Computed values

Within GGA-PBEsol, K3AgBr2 [I4/mmm] is found to have an average volume per atom of 37 Å3/atom.

Within r²SCAN, Ta3InB [Pm-3m] is found to have an average volume per atom of 17 Å3/atom.

Within LDA, Pb5S2Se3 [R3m] is found to have a theoretical energy band gap of 0.3 eV.

NiAgCu2 [P2/m] was studied in EAM (force field), where its average volume per atom equals 13 Å3/atom.

Ti4N [Cmmm] was studied in HSE, where its min. optical phonon freq. at Γ (imag. as negative) equals 94.14 1/cm.

Within GGA-PBEsol, Ti2SiN [R3m] is found to have an intrinsic resistivity at 300 K of 11 μΩ·cm.

BaSbAs [Amm2] (at 3 GPa) was studied in vdW-DF, where its average volume per atom equals 33 Å3/atom.

Within CAM-B3LYP, Bi2InSbSe6 [Pm] is found to have an average volume per atom of 32 Å3/atom.

ZnBiBr [Cmcm] (using the ZnBiI cell parameters) was studied in rVV10, where its theoretical energy band gap equals 0.0 eV.

Within LAK, Zr2S3Te [P3m1] ((0001) biaxial strain, ε = -1%) is found to have a theoretical energy band gap of 0.0 eV.

Within r²SCAN, AgIn2AsSe2 [I-4m2] is found to have a ρ of 5.588 g/cm³, an average nearest-neighbor distance of 2.634 Å, an a of 4.273 Å, a lattice constant c of 18.57 Å and a mean As-site bond distance (CN = 4) of 2.629 Å.

Within rVV10, Sn2TiS3Se3 [P3m1] (at 2 GPa) (remark: without LO-TO splitting) is found to have a highest phonon wavenumber at q = 0 (without LO–TO splitting) of 325 1/cm.